Simulation summary

r²SCAN gives T2-Ta5SiB2(310) surface a vacuum work function of 4.36 eV.
r²SCAN predicts that Lu2Hf4Ga3N3(010) surface (Cmcm) has a vacuum work function of 3.73 eV.
r²SCAN predicts that MgHf3N(221) surface (Pm-3m) has a vacuum work function of 3.80 eV.
r²SCAN predicts that Ti3P(130) surface (I-4) has a vacuum work function of 3.39 eV.
r²SCAN gives ErZrIr6(111) surface (P4/mmm) a vacuum work function of 4.17 eV.
r²SCAN gives NbW9(11-2) surface (P2/m) a vacuum work function of 4.77 eV.
r²SCAN predicts that the (10-10) surface of Ta3Re2CoSi2B (P-62m) has a vacuum work function of 4.55 eV.
r²SCAN gives ZrTa2B6(10-13) surface (P6/mmm) a vacuum work function of 4.32 eV.
r²SCAN predicts that MnFe4CoRh2(201) surface (P4/nmm) has a vacuum work function of 4.50 eV.
r²SCAN predicts that Zr4InSi4(001) surface (Immm) has a vacuum work function of 4.31 eV.
r²SCAN predicts that ZrN(10-11) surface (P6_3/mmc) has a vacuum work function of 3.07 eV. Experimentally, ZrN (Fm-3m) has a work function of 3.9 eV.
r²SCAN predicts that Pd3P(031) surface (Pnma) has a vacuum work function of 4.90 eV.
r²SCAN predicts that AuCu3-type MgPd3(110) surface has a vacuum work function of 4.47 eV.
r²SCAN gives Hf6NiAlSb(10-10) surface (P-62c) (nonmagnetic calculation) a vacuum work function of 4.02 eV.
r²SCAN predicts that TiRhAs(112) surface (Pnma) has a vacuum work function of 4.44 eV.
LDA predicts that HoCoNi2B2(131) surface (Cmmm) (nonmagnetic calculation) has a vacuum work function of 4.39 eV.
r²SCAN predicts that the (010) surface of TaNb6W3 (P21/m) has a vacuum work function of 4.62 eV.
PBEsol predicts that CoNi(011) surface (Pmma) has a vacuum work function of 4.98 eV.
r²SCAN gives NbV2W7(100) surface (P2/m) a vacuum work function of 3.94 eV.
PBEsol predicts that Mg2Pd5P2(102) surface (P4/mmm) has a vacuum work function of 4.44 eV.
PBEsol gives Ti6IrGa(210) surface (Pm-3) a vacuum work function of 3.97 eV.
r²SCAN gives the (131) surface of Hf3P (Cmcm) a vacuum work function of 3.78 eV.
r²SCAN predicts that Lu2Nb4Ga3C3(310) surface (Cmcm) has a vacuum work function of 4.04 eV.
PBEsol predicts that Hf2TiHg3B4(0001) surface (P-3m1) has a vacuum work function of 4.36 eV.